DFT results

compound, space group, system, functional, remark, result, experiment
V-Mn compound V2Mn, P-3m1, -, r2SCAN-L, -, D(E) averaged from about 0.2 eV below to about 0.2 eV above EF 0.726 states/eV per atom, -
Mn-Pt-Cu compound MnPtCu2, P4/mmm, 7.5 GPa, mTASK, -, D(E) averaged from about 0.2 eV below to about 0.2 eV above EF 0.178 states/eV per atom; average Fermi velocity 8.759 10⁵ m/s; degree of spin polarisation around EF -6.62 %; largest single-site spin moment (m_max) 4.287 Bohr magnetons, -
manganese aluminum (MnAl), Pm-3m, uniaxial strain ε = -1.5% along [111], HSE06, -, D(E) averaged from about 0.2 eV below to about 0.2 eV above EF 0.317 states/eV per atom; degree of spin polarisation around EF -34.05 %; largest single-site spin moment (m_max) 3.439 Bohr magnetons, "unstrained MnAl (τ, P4/mmm): ordered moment = 1.94 μB (for Mn)"
Fe2Pt, P-3m1, at 10 GPa, r2SCAN-L, -, D(E) averaged from about 0.2 eV below to about 0.2 eV above EF 1.086 states/eV per atom; degree of spin polarisation around EF -74.97 %; largest single-site spin moment (m_max) 2.921 Bohr magnetons, -
Nb-Cr-Mn compound Nb2CrMn, Fm-3m, -, WC, -, D(E) averaged from about 0.2 eV below to about 0.2 eV above EF 0.812 states/eV per atom; average Fermi velocity 3.928 10⁵ m/s, -
Ti2S (titanium sulfide), P63/mmc, -, HSE06, -, D(E) averaged from about 0.2 eV below to about 0.2 eV above EF 0.419 states/eV per atom, -
Zr3Ti3Sn2, P-6m2, -, r2SCAN-L, -, D(E) averaged from about 0.2 eV below to about 0.2 eV above EF 1.004 states/eV per atom, -
As1 Au1 Hf4 O2, P-6m2, -, LDA, -, D(E) averaged from about 0.2 eV below to about 0.2 eV above EF 0.462 states/eV per atom, -
V5Se2S2, C2/m, +3.6% biaxial strain in the (001) plane, HSE06, -, D(E) averaged from about 0.2 eV below to about 0.2 eV above EF 0.424 states/eV per atom; total energy per atom referenced to zero strain 29.83 meV atom⁻¹; average in-plane stress (tensile positive) 8.213 GPa, -
TiVN2 (titanium vanadium nitride), R-3m, uniaxial strain ε = +1.2% along [11-20], MS-PBEl, -, D(E) averaged from about 0.2 eV below to about 0.2 eV above EF 0.524 states/eV per atom; average Fermi velocity 4.713 10⁵ m/s, -
HfZrTa2NbC5, Imm2, -, PBEsol, -, D(E) averaged from about 0.2 eV below to about 0.2 eV above EF 0.317 states/eV per atom, -
Pt3Sn, Fm-3m, -, LDA, -, D(E) averaged from about 0.2 eV below to about 0.2 eV above EF 0.444 states/eV per atom; average Fermi velocity 7.911 10⁵ m/s, -
Ni-Cu-Al compound Ni2Cu4Al, R3m, -, r2SCAN, -, D(E) averaged from about 0.2 eV below to about 0.2 eV above EF 0.600 states/eV per atom; largest single-site spin moment (m_max) 0.472 Bohr magnetons, -
Ag-Cu-In compound Ag2CuIn, P3m1, -, LDA, doubtful, D(E) averaged from about 0.2 eV below to about 0.2 eV above EF 0.287 states/eV per atom, -
MnAg3, I4/mmm, -, HSE06, not the ground state, D(E) averaged from about 0.2 eV below to about 0.2 eV above EF 0.264 states/eV per atom; degree of spin polarisation around EF -14.04 %; largest single-site spin moment (m_max) 4.592 Bohr magnetons, -
Ni3Sb (nickel antimonide), P63/mmc, -, PBEsol, -, D(E) averaged from about 0.2 eV below to about 0.2 eV above EF 0.777 states/eV per atom, -
Hf3Co2NiSi3 (hafnium cobalt nickel silicide), P3m1, -, BEEF-vdW, -, D(E) averaged from about 0.2 eV below to about 0.2 eV above EF 0.317 states/eV per atom, -
hcp iron, P63/mmc, -, optB88-vdW, -, D(E) averaged from about 0.2 eV below to about 0.2 eV above EF 1.276 states/eV per atom; average Fermi velocity 3.512 10⁵ m/s, -
Y-Au-Ga-Al compound YAu2GaAl, P4/nmm, biaxially strained by -0.8% in the (001) plane, PBEsol, -, D(E) averaged from about 0.2 eV below to about 0.2 eV above EF 0.496 states/eV per atom; average in-plane stress (tensile positive) -0.647 GPa, -
Co3 Ge1 Pd1 Si3, R3, -, r2SCAN-L, -, D(E) averaged from about 0.2 eV below to about 0.2 eV above EF 0.449 states/eV per atom, -
ordered Sn2.5Si0.5C2, Cm, 4 GPa, r2SCAN, -, D(E) averaged from about 0.2 eV below to about 0.2 eV above EF 0.310 states/eV per atom, -
CoNi5, C2/m, -1% biaxial strain in the (001) plane, optB88-vdW, -, D(E) averaged from about 0.2 eV below to about 0.2 eV above EF 1.269 states/eV per atom; degree of spin polarisation around EF -75.50 %; largest single-site spin moment (m_max) 1.646 Bohr magnetons, -
Ni-Au-Sn compound NiAuSn8, C222, biaxially strained by -1% in the (001) plane, PBEsol, -, D(E) averaged from about 0.2 eV below to about 0.2 eV above EF 0.388 states/eV per atom; average in-plane stress (tensile positive) -1.510 GPa, -
indium monotelluride (InTe), Fm-3m, uniaxial strain ε = -1.2% along [111], HSE06, -, D(E) averaged from about 0.2 eV below to about 0.2 eV above EF 0.435 states/eV per atom; average Fermi velocity 10.53 10⁵ m/s, -
Pd-Au-Ga compound Pd3Au2Ga2, C2/m, uniaxial strain ε = -1% along [001], HSE06, "doubtful: the cells may differ in a second way, such as a distortion that only some of them made, so their differences needn't come from the stated change", D(E) averaged from about 0.2 eV below to about 0.2 eV above EF 0.270 states/eV per atom; total energy per atom referenced to zero strain -2.395 meV atom⁻¹; σ_uniaxial (tensile > 0) 0.414 GPa, -
Sc-Pt-Au-Ga compound Sc4PtAu2Ga, R-3m, -, HSE12s, -, D(E) averaged from about 0.2 eV below to about 0.2 eV above EF 0.493 states/eV per atom, -
Lu-Pt compound LuPt5, P6/mmm, -, PBEsol, -, D(E) averaged from about 0.2 eV below to about 0.2 eV above EF 0.715 states/eV per atom, -
Zr2Te (zirconium telluride), Cmcm, -, r2SCAN, -, D(E) averaged from about 0.2 eV below to about 0.2 eV above EF 0.568 states/eV per atom, -
Pd-Cu-Ga compound Pd2CuGa, P4/mmm, biaxially strained by -1.6% in the (001) plane, SCAN, -, D(E) averaged from about 0.2 eV below to about 0.2 eV above EF 0.185 states/eV per atom, -
Rh-Al-Sn compound Rh2Al2Sn, P-3m1, same cell size and shape as Rh2In2Sn, vdW-DF3-opt1, -, D(E) averaged from about 0.2 eV below to about 0.2 eV above EF 0.495 states/eV per atom, -
Hf-Au compound Hf3Au5, P4/mmm, -, MN15-L, -, D(E) averaged from about 0.2 eV below to about 0.2 eV above EF 0.584 states/eV per atom, -
Ru-Pt compound Ru3Pt5, Cmmm, -, PBEsol, -, D(E) averaged from about 0.2 eV below to about 0.2 eV above EF 1.318 states/eV per atom, -